adsorbate-free β-Si3N4(10-10), C atom (in CH3; bonded to 3 H, and to Si of the surface) of reacted AlMe2Cl (split into CH3Al (on N), CH3 (on Si) and Cl (on Si)), coverage = 0.76/nm2
functional: r2SCAN on r2SCAN+rVV10 geometries
remark: other products may be lower
Bader charge on C in the ground state: -0.81 e
q_Bader(C) with the core hole (hole charge included): -1.44 e
adsorbate Bader electron gain in the core-hole state (overstates charge transfer): 0.22

bare Ge(100) p(2×2) surface with tilted dimers, C atom (in C5MoO5; bonded to O and Mo; one of 5 alike) of reacted Mo(CO)6 (split into C5MoO5 (on Ge) and CO (on Ge)), coverage = 0.78/nm2
functional: r2SCAN on r2SCAN+rVV10 geometries
remark: other products may be lower; less sure, as electrons probably drifted into a level that the hole pulls down
q_Bader(C) with the core hole (hole charge included): 0.25 e
adsorbate Bader electron gain in the core-hole state (overstates charge transfer): 0.46

α-cristobalite SiO2(101) with 2.4 OSiMe3 and 2.4 OH per nm², surface C atom (bonded to 3 H, and to C of the adsorbate; 1.1 Å below the adsorbate-free surface's top heavy atom) beside reacted EtCOOH (turned into C4H9O2 (with CH3 from the slab, on Si)), coverage 0.61 per nm²
functional: r2SCAN on r2SCAN+rVV10 geometries
remark: one of several forms of this termination; other products may be lower
Bader charge on C in the ground state: -0.05 e
q_Bader(C) with the core hole (hole charge included): -1.11 e

bare β-Ga2O3(010), C atom (in C5HF6O2; bonded to O and 2 C, and to O of the surface) of reacted hexafluoroacetylacetone (enol) (split into C5HF6O2 (on Ga and O) and H (on O)), coverage 0.73 per nm²
functional: r2SCAN on r2SCAN+rVV10 geometries
remark: the surface is metastable, as it has a lower form; other products may be lower
Bader charge on C in the ground state: 1.18 e
q_Bader(C) with the core hole (hole charge included): 0.09 e
adsorbate Bader electron gain in the core-hole state (overstates charge transfer): 0.61